According to rev-vdW-DF2//r²SCAN+rVV10, the reaction O-BMe2* + O3 → O-BMe(OOOMe)* (oxidant's insertion; following O-H* + BMe3 → O-BMe2* + CH4; the grafted B is bonded to one O of the surface) on OH-terminated α-cristobalite SiO2(101), 4.9 single SiOH/nm² (1.63 nm² slab cell) (remark: not checked against measurements; other bonds change too) has a reaction energy ΔE, separated reactants → product of -3.01 eV.

According to rev-vdW-DF2, the cleavage of CH3CNCH3* into CH3CNCH2* and H* on the Al/Cu-terminated (101) surface of θ-phase CuAl2 (remark: not checked against measurements) has a reaction energy for separately adsorbed reactants and products of 0.44 eV.

According to optB88-vdW//rev-vdW-DF2, cyclo[CCCH2CH2CCCHCH]_ads → cyclo[CCCH2CHCCCHCH]_ads + H_ads at the iridium (100) surface (remark: not checked against measurements) has a reaction energy for separately adsorbed reactants and products of 0.00 eV.

At the RPBE//r²SCAN+rVV10 level, the reaction TiCl4 → TiCl3* + Cl* (dissociative adsorption) on bare β-Ga2O3(010) (1.37 nm² cell) (remark: not checked against measurements) shows a reaction energy for the lowest-energy site found, from separated reactants to product of -2.51 eV.

At the r²SCAN+rVV10//rev-vdW-DF2 level, CH3CH2I* → CH2CH2I* + H* on Mo(110) already carrying 2.9 × 10¹⁴ (CH3)3CN/cm² (simulation cell of 1.75 nm² in the surface plane) (remark: not checked against measurements; an adsorbed state may be short-lived) shows a reaction energy for separately adsorbed reactants and products of -0.27 eV.

According to r²SCAN+rVV10//rev-vdW-DF2, the loss of one H atom from adsorbed CH3C(CH2)O to the Pt(111) surface, leaving CH3C(CH)O* and H* (remark: not checked against measurements) has a reaction energy for separately adsorbed reactants and products of -0.30 eV.

At the rev-vdW-DF2 level, the reaction Hf(NH2)CpCl* → Hf(NH2)(Cp)* + Cl* on Hf/N-terminated HfN(100) (remark: this method puts whole depositions too far uphill) shows a reaction energy for separately adsorbed reactants and products of 0.14 eV.

According to PBE0-D3(BJ) on r²SCAN+rVV10 geometries, the reaction Ge-Se + NH3 → Ge-NH2 + H-Se of one molecule with one Ge-Se bond in a-GeSe2 (at one 2.4 Å bond picked for a low product, with the attacked Ge bonded to 4 Se, and the leaving Se to 1 Se and 1 Ge at an angle of 108° to the bond) (remark: the same calculation in r2SCAN+rVV10 missed its lab check on reaction energies; a learned potential made the glass) has a reaction energy ΔE referenced to the isolated molecule and the bare glass, negative if favorable of 0.00 eV.